Simulation summary

Compound & Space group & System & Theory & Remark & Result \\
\hline
W & Pm$\bar{3}$n & $\mathrm{Mn_{W}}$ defect, lowest-energy inequivalent site & PBEsol on r2SCAN geometries & - & atomic magnetic moment of manganese 0.34 μB \\
clean ($\bar{1}$11) face of m-HfO$_{2}$ & - & reaction InMe3 → InMe2* + Me* (dissociative adsorption), simulation box cross-sectional area: 1.31 nm2 & r2SCAN+rVV10 & the saddle may be that of another motion & TS bond length of the new In-O bond 2.07 angstrom; TS bond length of the new C-Hf bond 2.28 angstrom; saddle-point distance R(In···C) of the bond broken in the reaction 3.08 angstrom \\
the reaction 4 TiCpCl3(g) + 2 SiH4(g) → TiSi2(s) + 3 TiCl4(g) + 26/3 C2H2(g) + 8/3 CH4(g) & - & - & ωB97M(2) with measured sublimation enthalpies and rev-vdW-DF2's formation energy of the solid & the same calculation in ωB97M-V missed its lab check & reaction enthalpy at 298 K 16.84 eV \\
single Ag atom inserted into an amorphous SiCN:H network with 21 at.% H & - & charge: 0, configurational average over supercells & DD-PBE0 on r2SCAN geometries & not checked against measurements; the glass is a bond-switching model; charge or spin leaves the guest in some cells; the guest binds to a flaw of the glass in some cells; a lower path may be missing & activation barrier for moving 10 Å from the ground-state site 2.10 eV \\
wurtzite BeO & P63mc & interstitial Ag, in the growth that favours it most, with chemical potentials relative to the elements of 0 eV for Ag & r2SCAN with HSE06 band edges & a lower state may be missing; an unsure finite-size correction; not checked against measurements & defect formation energy at the valence band maximum (q = +3) 3.84 eV; defect formation energy at the valence band maximum (q = +2) 4.40 eV \\
freestanding (10$\bar{1}$0)-oriented α-Al$_{2}$O$_{3}$ (corundum structure, R$\bar{3}$c) film 12 cation layers thick & - & 2 O removed from each face of the 62 Å² slab cell with 2 Cl added for each one, indexed using cell edges of 4.8, 4.8 and 13.0 Å & r2SCAN on r2SCAN+rVV10 geometries & not checked against measurements & surface energy per unit area (mean of both faces, relative to the crystal and free HCl and H2O at 0 K) 1.50 J m-2; energy relative to the bulk α (corundum, R$\bar{3}$c) phase and free HCl and H$_{2}$O at 0 K 241.0 meV per cation; formation energy of the Cl-substituted slab from the clean slab and HCl with loss of H$_{2}$O, per O replaced by 2 Cl (negative if favourable) -1.720 eV; abs. face-to-face vacuum-level offset 0.00 eV \\
Nb$_{2}$N & P$\bar{3}$1m & vacancy-mediated migration of vanadium, replacing niobium, with a niobium-site vacancy as its partner & DFT (r2SCAN) & - & QTAIM charge of V in the ground-state configuration 0.90 e; magnetic moment of V in the lowest-energy state 0 μB; relaxation volume in the lowest-energy state -8.1 Å3; minimum V-N distance in the ground state 2.04 angstrom \\
hydroxylated (0001) surface of wurtzite ZnO with 5.6 bridging OH groups per nm² & - & Si atom (in C6H16NSi; bonded to 2 H and N, and to O of the surface) of reacted SiH3(NiPr2) (split into C6H16NSi (on O) and H (on Zn)), 0.92 nm⁻² coverage & r2SCAN ΔSCF on r2SCAN+rVV10 geometries & its lab check passed, but had no case like this; the slab has an unscreened polarization field; the slab's own field lowers the top's lines by roughly 0.2 eV against the substrate's; other products may be lower & Si 2p3/2 core-level binding energy (CLBE, from the surface's pre-adsorption vacuum level, aligned to one measured peak) 104.33 eV \\
InGaZnO$_{4}$ & P2/m & $\mathrm{Sn_{In}}$–$\mathrm{N_{O}}$, cation-ordered cell, In site with 6 O neighbours (mean In–O 2.19 Å), O site with 1 Ga + 3 In neighbours (mean 2.15 Å), total moment 1 μB at q = +3 and 2 μB at q = +2, metastable configuration at q = +2 & DFT (r2SCAN) & it has rearranged away from the named sites; one charge is never the lowest (negative U); the pair isn't bound at some charges; one vibration describes it poorly; such values missed their lab check & HR factor, q = +3, starting at the q = +2 geometry 49; effective phonon energy at charge +3, +3/+2 configuration coordinate 21 meV; effective phonon energy at charge +2, +3/+2 configuration coordinate 17 meV \\
c-In$_{2}$O$_{3}$ & - & $\mathrm{F_{i}}$ defect, net magnetization 2 μB (q = +1), 1 μB (q = 0) & hybrid DFT (HSE06) & the same atoms are lower as another defect; the host also self-traps holes; such energies were too low in their lab check & vertical optical ionization energy, hole to the valence band, initial charge state +1 1.23 eV \\
interstitially incorporated C close to where the Al$_{2}$O$_{3}$ film meets the 4H-SiC(0001) substrate & - & 1.0 Å into the amorphous Al2O3 from interface 1, the Si face, (0001), of 4H-SiC against Al2O3, bonded to 1 O + 1 Si at charge +2, bonded to 1 Al + 1 H + 1 O + 1 Si at charge -2, Fermi level at the VBM of 4H-SiC, against graphite & DFT (r2SCAN) & one site in one model; includes a wider rearrangement of the stack; the defect moves or rebonds away from this site; not checked against measurements & formation energy (q = -1) 5.96 eV \\
amorphous In-Ga mixed oxide with a molar In-to-Ga ratio of 3:1 & - & O atom (neighbours Ga at 1.86 Å (which has 4 O), In at 2.23 Å (5 O), In at 2.26 Å (6 O), In at 2.59 Å (6 O); 2.4 Å from the defect) at an O vacancy (charge +2; the missing O was bonded to 3 In and 1 Ga; nearest metals In at 1.9 Å, In at 2.2 Å, Ga at 2.4 Å, In at 2.6 Å and In at 3.3 Å) & LAK ΔSCF on r2SCAN geometries & not checked against measurements; a learned potential made the glass; without the cell's charged background, about 0.2 eV higher per unit of positive charge & core-electron binding energy shift ΔCEBE of O 1s from the O mean in the defect-free film 0.81 eV \\
Ge(111) with one H on each top Ge atom & - & etch step (*Ge)SiBr3 + Br(g) → *Ge• + SiBr4(g) (Br• breaking the last Si-Ge back bond, from the Si side), periodic surface cell, 1.25 nm² in area & r2SCAN+rVV10 & not checked against measurements; without the halogen atom's spin-orbit coupling & energy of the separated products relative to the separated reactants, at the most favourable site found -1.05 eV \\
Br segregated at the Σ5 (310)[001] symmetric tilt grain boundary in bcc Mo & - & area per solute atom of 0.78 nm² & RPBE & the same calculation in r2SCAN missed its lab check & solute binding energy at the most stable site relative to a substitutional site in bulk Mo, negative if bound -1.33 eV \\
the reaction SiHCl3* → SiHCl2* + Cl* on Si-terminated CoSi2(111) precovered with 5.4 Co per nm² & - & 1.12 nm² cell & optB88-vdW//rev-vdW-DF2 & the same calculation in rev-vdW-DF2 missed its lab check on clean surfaces' barriers; it may split as it lands; the program warned about an electronic state; DFT didn't follow the whole path & reaction barrier measured from the adsorbed reactant 0.28 eV \\
(101) surface of α-cristobalite SiO$_{2}$ with 4.9 Q³ silanols/nm² & - & band of the antisymmetric Si-O stretch of O bonded to two Si (one mode per cell) at the reacting site before the step O-SiMe3* + MgCp2 → O-Mg(C5H5)* + Si(C5H5)Me3 (earlier: SiMe3(NMe2) binds at O-H and loses NMe2 as HNMe2), computational cell 1.6 nm² in area & r2SCAN+rVV10 & not checked against measurements & IR intensity per cell with the field normal to the surface 320 km/mol \\